Computed values

According to r2SCAN with HSE06 band edges, a Ga dopant on a Ge site (GaGe) in alpha-PbO2-type germania (remark: further charges may be stable) has a unpaired electrons (charge 0) of 1 and a unpaired electrons (charge -1) of 0.00.